Simulation summary

With r2SCAN, we obtain for Mn2W (P63/mmc, hexagonal) a net spin moment of 0.00 μB per atom.
With r2SCAN, we obtain for Zn2GeSiAs4 (I-4) a computed lowest direct bandgap of 1.09 eV.